Simulation summary

## Y6CTe3S2 (C2/m)
r2SCAN results
⟨V_Bader⟩(Y): 16.1 Å3
⟨V_Bader⟩(C): 23.1 Å3
⟨V_Bader⟩(Te): 38.4 Å3
⟨V_Bader⟩(S): 27.9 Å3

## Mg2Ag2Bi (P4/mbm)
r2SCAN results
⟨V_Bader⟩(Mg): 7.1 Å3
⟨V_Bader⟩(Ag): 29.2 Å3
⟨V_Bader⟩(Bi): 33.0 Å3

## ScPtZn4 (P6/mmm)
r2SCAN results
⟨V_Bader⟩(Sc): 10.9 Å3
⟨V_Bader⟩(Pt): 21.9 Å3
⟨V_Bader⟩(Zn): 14.6 Å3

## V3Ru2Ga2 (R-3m)
r2SCAN results
⟨V_Bader⟩(V): 10.8 Å3
⟨V_Bader⟩(Ru): 17.9 Å3
⟨V_Bader⟩(Ga): 13.3 Å3

## Y2AuZn3Al4 (P-4m2)
r2SCAN results
⟨V_Bader⟩(Y): 16.8 Å3
⟨V_Bader⟩(Au): 30.0 Å3
⟨V_Bader⟩(Zn): 23.9 Å3
⟨V_Bader⟩(Al): 12.5 Å3

## tetragonal ZnRh₄La₂Sb₃ (#115)
r2SCAN results
⟨V_Bader⟩(La): 22.1 Å3
⟨V_Bader⟩(Rh): 21.1 Å3
⟨V_Bader⟩(Zn): 14.5 Å3
⟨V_Bader⟩(Sb): 22.1 Å3

## monoclinic NpBa₂Cs₂O₆ (#12)
r2SCAN+U results
⟨V_Bader⟩(Cs): 35.7 Å3
⟨V_Bader⟩(Ba): 25.6 Å3
⟨V_Bader⟩(Np): 14.3 Å3
⟨V_Bader⟩(O): 17.4 Å3

## orthorhombic GaCo₃Tb₃ (#63)
r2SCAN results
⟨V_Bader⟩(Tb): 18.7 Å3
⟨V_Bader⟩(Co): 19.3 Å3
⟨V_Bader⟩(Ga): 20.3 Å3

## tetragonal Cd₃Tl₄F₁₀ (#139)
r2SCAN results
⟨V_Bader⟩(Tl): 29.0 Å3
⟨V_Bader⟩(Cd): 13.4 Å3
⟨V_Bader⟩(F): 14.7 Å3

## rhombohedral Hg₃AuBr (#166)
r2SCAN+rVV10 results
⟨V_Bader⟩(Au): 20.9 Å3
⟨V_Bader⟩(Hg): 27.7 Å3
⟨V_Bader⟩(Br): 34.6 Å3

## monoclinic Co₄Fe₃ (#8)
r2SCAN results
⟨V_Bader⟩(Fe): 11.0 Å3
⟨V_Bader⟩(Co): 11.5 Å3

## hexagonal Zr₄ZnN₃ (#194)
r2SCAN results
⟨V_Bader⟩(Zn): 23.1 Å3
⟨V_Bader⟩(Zr): 13.0 Å3
⟨V_Bader⟩(N): 12.6 Å3

## triclinic C₁₇H₂₀AlNS (#2)
r2SCAN+rVV10 results
⟨V_Bader⟩(N): 14.1 Å3
⟨V_Bader⟩(H): 7.0 Å3
⟨V_Bader⟩(Al): 4.8 Å3
⟨V_Bader⟩(C): 11.3 Å3
⟨V_Bader⟩(S): 26.1 Å3

## monoclinic Sn₃AuP (#11)
r2SCAN+rVV10 results
⟨V_Bader⟩(Au): 26.1 Å3
⟨V_Bader⟩(Sn): 24.1 Å3
⟨V_Bader⟩(P): 26.4 Å3

## rhombohedral InAg₂TlCl₆ (#146)
r2SCAN+rVV10 results
⟨V_Bader⟩(Tl): 30.9 Å3
⟨V_Bader⟩(Ag): 19.6 Å3
⟨V_Bader⟩(In): 13.7 Å3
⟨V_Bader⟩(Cl): 28.8 Å3

## orthorhombic FeMo₂W (#65)
r2SCAN results
⟨V_Bader⟩(W): 16.0 Å3
⟨V_Bader⟩(Mo): 15.3 Å3
⟨V_Bader⟩(Fe): 12.8 Å3

## orthorhombic Zn₄ScY (#71)
r2SCAN results
⟨V_Bader⟩(Y): 15.9 Å3
⟨V_Bader⟩(Sc): 12.4 Å3
⟨V_Bader⟩(Zn): 20.8 Å3

## monoclinic PtY₄Te₂Se (#10)
r2SCAN+rVV10 results
⟨V_Bader⟩(Y): 16.2 Å3
⟨V_Bader⟩(Pt): 36.7 Å3
⟨V_Bader⟩(Te): 40.4 Å3
⟨V_Bader⟩(Se): 32.5 Å3

## trigonal Y₄C (#164)
r2SCAN results
⟨V_Bader⟩(Y): 28.9 Å3
⟨V_Bader⟩(C): 20.7 Å3

## YNi2Sb2 (P4/nmm)
r2SCAN results
⟨V_Bader⟩(Y): 16.6 Å3
⟨V_Bader⟩(Ni): 15.4 Å3
⟨V_Bader⟩(Sb): 24.3 Å3

## orthorhombic RuFeY (#74)
r2SCAN results
⟨V_Bader⟩(Y): 14.8 Å3
⟨V_Bader⟩(Fe): 15.5 Å3
⟨V_Bader⟩(Ru): 21.6 Å3

## orthorhombic Al₂In₃La₃ (#63)
r2SCAN results
⟨V_Bader⟩(La): 26.5 Å3
⟨V_Bader⟩(In): 32.6 Å3
⟨V_Bader⟩(Al): 22.5 Å3

## trigonal Cm₂GeCl₂ (#164)
r2SCAN+rVV10 results
mean atomic basin volume of curium from Bader analysis: 21.5 Å3
⟨V_Bader⟩(Ge): 31.4 Å3
⟨V_Bader⟩(Cl): 31.1 Å3

## tetragonal BiLaNaKO₅ (#129)
r2SCAN results
⟨V_Bader⟩(K): 21.4 Å3
⟨V_Bader⟩(Na): 8.4 Å3
⟨V_Bader⟩(La): 18.3 Å3
⟨V_Bader⟩(Bi): 15.2 Å3
⟨V_Bader⟩(O): 17.1 Å3

## orthorhombic Ga₅Rh₆Zr (#65)
r2SCAN results
⟨V_Bader⟩(Zr): 11.8 Å3
⟨V_Bader⟩(Rh): 16.9 Å3
⟨V_Bader⟩(Ga): 11.5 Å3

## tetragonal NbOCl₃ (#136)
r2SCAN+rVV10 results
⟨V_Bader⟩(Nb): 10.3 Å3
⟨V_Bader⟩(O): 14.4 Å3
⟨V_Bader⟩(Cl): 29.4 Å3

## monoclinic Ag₃Pd₂Ca₂ (#12)
r2SCAN results
⟨V_Bader⟩(Ca): 14.1 Å3
⟨V_Bader⟩(Pd): 25.8 Å3
⟨V_Bader⟩(Ag): 21.8 Å3

## tetragonal Al₉Hf₂Sc (#123)
r2SCAN results
⟨V_Bader⟩(Sc): 11.5 Å3
⟨V_Bader⟩(Hf): 17.1 Å3
⟨V_Bader⟩(Al): 17.4 Å3

## GdCrOSe2 (C2/m)
r2SCAN results
⟨V_Bader⟩(Gd): 15.7 Å3
⟨V_Bader⟩(Cr): 10.1 Å3
⟨V_Bader⟩(O): 12.3 Å3
⟨V_Bader⟩(Se): 25.7 Å3

## tetragonal Sn₄Ba (#139)
r2SCAN results
⟨V_Bader⟩(Ba): 30.6 Å3
⟨V_Bader⟩(Sn): 33.1 Å3

## orthorhombic Sn₄CaTe₅ (#71)
r2SCAN+rVV10 results
⟨V_Bader⟩(Ca): 15.0 Å3
⟨V_Bader⟩(Sn): 25.8 Å3
⟨V_Bader⟩(Te): 40.3 Å3

## tetragonal Pt₂Pd₆Fe (#136)
r2SCAN results
⟨V_Bader⟩(Fe): 10.1 Å3
⟨V_Bader⟩(Pd): 14.7 Å3
⟨V_Bader⟩(Pt): 17.2 Å3